Simulation summary

TlSbTe2 in #166 was studied in HSE06 with spin-orbit coupling, where its HSE06 band gap including spin–orbit coupling equals 0.00 eV, its E_inv (HSE06, negative for inverted bands) equals 0.00 eV and its HSE06 topologically non-trivial gap equals 0.00 eV.

Within r²SCAN, NiAs-type VTe is found to have a maximum local magnetic moment of 2.54 μ_B, a magnetization of 0.00 T and an energy change from FM to the most stable non-FM ordering of -151 meV per magnetic atom.

SbSiTe3 in #148 was studied in r²SCAN+D4, where its net magnetization equals 0.00 μ_B/atom.

Within r²SCAN+rVV10, TaC in #194 is found to have a volumetric mass density of 14.39 g/cm³, an energy relative to competing phases of 20 meV atom⁻¹, an E_coh per atom of 8.73 eV/atom and a density of states at the Fermi level of 0.25 per eV per atom. When TaC (NaCl type, Fm-3m) is measured, the cohesive energy is 8.46 eV per atom. When TaC (cubic, Fm-3m) is measured, the density is 14.4 g/cm³ (theoretical).

Li3Zr4Ni4In3Sn in #160 (temperature: 300) was studied in r²SCAN, where its lattice thermal conductivity along the c axis at 300 K (BTE, r2SCAN) equals 7.60 W/(m K).

Ga3Al3O8 in P-1 was studied in HSE, where its computed energy band gap equals 4.63 eV.

Within r²SCAN+U, LaGdCuTiO6 in P1 (remark: without LO-TO splitting) is found to have a maximum zone-center phonon frequency (no LO-TO splitting) of 742 cm⁻¹.

Within r²SCAN, Ni5Ag7Zn2Al2Ge2 in #123 is found to have a volumetric mass density of 9.01 g/cm³, an energy relative to competing phases of 56 meV atom⁻¹, an E_coh per atom of 3.59 eV/atom and a density of states at the Fermi level of 0.32 per eV per atom.

Within r²SCAN+U, CuPdO2 in #47 is found to have a maximum local magnetic moment of 0.57 μ_B, a magnetization of 0.00 T, an absolute DOS spin polarization at E_F of 0.00 % and an energy change from FM to the most stable non-FM ordering of -23 meV per magnetic atom.

Within r²SCAN+U, Y2AlMoO6 in #14 is found to have a mean atomic volume of 11.3 Å³ per atom.

Within HSE, LiBiTe2 in #43 is found to have a computed energy band gap of 0.88 eV.

Within r²SCAN, MoC in #221 is found to have a shear modulus G of 121 GPa and an elastic modulus (E) of 315 GPa.

Within r²SCAN+U, with independent particles, LiCuO2 in #12 (gap: own, wavelength: 365, period: 100, width: 30, height: 150) is found to have a real part of the film's complex refractive index at 365 nm of 2.11 and a film k at 365 nm of 1.85.

Ti4C3N in R-3m was studied in r²SCAN, where its net magnetization equals 0.00 μ_B/atom.

Within r²SCAN, MgO2 in #187 is found to have a net magnetization of 0.00 μ_B/atom.

InSiSe3 in C2/m was studied in HSE, where its computed energy band gap equals 1.82 eV.

RhIrS3 in #148 (temperature: 300) was studied in r²SCAN+rVV10, where its lattice thermal conductivity along the c axis at 300 K (BTE, r2SCAN) equals 24.67 W/(m K).

Within HSE, ordered Sr4Sb2Se0.5S0.5 in #82 (carriers: both) is found to have a min[E_CB2(k) − E_CB1(k)] for k near the CBM (HSE06) of 0.32 eV, a minimum direct CB1–CB2 splitting near the CBM (HSE06, up to 5 eV) of 0.32 eV, a hole mass m_h along the lowest-mass direction with the HSE06 hybrid functional of 0.36 m_e, a HSE06 hole effective mass along the heaviest direction of 0.75 m_e, a hole density-of-states effective mass (HSE06) of 0.39 m_e and an assured HSE06 hole DOS effective mass of 0.39 m_e.

Within r²SCAN, the (010) surface of ZnWO4 in P2/c is found to have an E_vac − E_VBM of 7.46 eV.

Within r²SCAN, MgZnBe2S4 in I-4 (temperature: 300, grain: 20) is found to have a lattice thermal conductivity along the most conductive direction at 300 K (BTE, r2SCAN) of 17.32 W/(m K), a lattice contribution to the thermal conductivity at 300 K (directional average, single isotope per element, r2SCAN + BTE) of 17.46 W/(m K), a relative weight of four-phonon processes in the scattering of heat-conducting phonons at 300 K (r2SCAN Boltzmann transport) of 5.3 %, a mean free path above which phonons carry half of the heat at 300 K (Boltzmann transport, r²SCAN) of 173.1 nm, a lattice contribution to the thermal conductivity along a at 300 K (Boltzmann transport, r2SCAN functional) of 17.32 W/(m K) and a b-axis lattice thermal conductivity at 300 K from the Boltzmann transport equation with r2SCAN of 17.32 W/(m K).

PbBiCuSnSe4 in #160 was studied in r²SCANh, where its enthalpy of formation equals -0.42 eV/atom.

Within r²SCAN, NaCu7Ti2Se8 in #115 is found to have an enthalpy of formation of -0.68 eV/atom.

Ac2Ge2O7 in #2 (temperature: 300) was studied in Boltzmann equation in r²SCAN, where its mean phonon Γ/ω at 300 K (r2SCAN BTE) equals 2.61 % and its Wigner coherence term as a fraction of the total lattice thermal conductivity at 300 K (r2SCAN, Boltzmann transport) equals 27.51 %.

Within derived from HSE06, and from the Bethe-Salpeter equation (on r²SCAN's bands, from G0W0's gap), with any spin-orbit correction, Na3NbO4 in I-43m is found to have an optical gap (first bright exciton, SOC-corrected) of 5.25 eV.

Within r²SCAN, CuHg in #63 (treated as non-magnetic) is found to have a mean atomic volume of 16.6 Å³ per atom.

BeTa2SiO8 in #119 (temperature: 300) was studied in Boltzmann equation in r²SCAN, where its average lattice thermal conductivity at 300 K from the Boltzmann transport equation with r2SCAN equals 13.89 W/(m K), its lattice thermal conductivity along the least conductive direction at 300 K (BTE, r2SCAN) equals 12.79 W/(m K), its κ_L,max/κ_L,min at 300 K (r2SCAN, BTE) equals 1.13, its mean phonon Γ/ω at 300 K (r2SCAN BTE) equals 1.40 % and its Wigner coherence term as a fraction of the total lattice thermal conductivity at 300 K (r2SCAN, Boltzmann transport) equals 3.05 %.

Within r²SCAN, In2S3 in #166 is found to have an enthalpy of formation of -0.73 eV/atom. Experimentally, In2S3 (I41/amd) has a formation enthalpy of -85 kcal/mol (298 K).

Ag2ZnSnTe4 in I-4 (temperature: 300, mass of: Sn, mass: 28.0) was studied in Boltzmann equation in r²SCAN, with Sn's mass set to 28, where its r2SCAN Boltzmann-transport lattice thermal conductivity κ_lat at 300 K, averaged over x, y and z, with the mass of one element artificially changed equals 1.57 W/(m K), its maximum directional κ_L at 300 K from the r2SCAN phonon Boltzmann transport equation with one element's mass modified equals 1.64 W/(m K), its minimum over directions of the lattice thermal conductivity κ_l at 300 K from r2SCAN Boltzmann transport with mass substitution on one element equals 1.53 W/(m K), its ratio of maximum to minimum directional lattice thermal conductivity at 300 K from the Boltzmann transport equation with r2SCAN and an altered atomic mass for one element equals 1.07, its r2SCAN BTE isotope-pure κ_ph at T = 300 K, averaged over directions, with one element assigned a different mass equals 1.58 W/(m K) and its r²SCAN BTE mode-averaged phonon linewidth normalized by frequency at 300 K with mass substitution on one element equals 3.53 %.

NbMn2P12 in #15 was studied in r²SCAN, where its maximum local magnetic moment equals 0.48 μ_B, its magnetization equals 0.00 T and its energy change from FM to the most stable non-FM ordering equals -32 meV per magnetic atom.

Within isotropic Eliashberg theory in r²SCAN, Mo2TcC in #166 (spin-orbit: if heavy) is found to have a superconducting critical temperature T_c from the isotropic Eliashberg equations of 15.4 K.

NaYMg2S4 in #164 was studied in r²SCAN, where its volumetric mass density equals 2.63 g/cm³, its energy relative to competing phases equals 48 meV atom⁻¹ and its E_coh per atom equals 4.41 eV/atom.

ordered Sc2Se0.5S2.5 in #47 was studied in G0W0 with spin-orbit coupling, where its computed energy band gap equals 2.41 eV.